## tetragonal Mg2BeS2Se (space group I4mm, #107)
PBEsol results
volume per atom: 17 Å³ per atom

## Sc2TaC2 (space group C2/c)
r²SCAN+D3(BJ)-ATM results
volume per atom: 14 Å³ per atom